1. Fe2WTe4 in I-42m: r²SCAN total magnetic moment per atom 0.0 μB/atom
2. monoclinic Ba₂SbTe in P2₁/c, #14: r²SCAN total magnetic moment per atom 0.0 μB/atom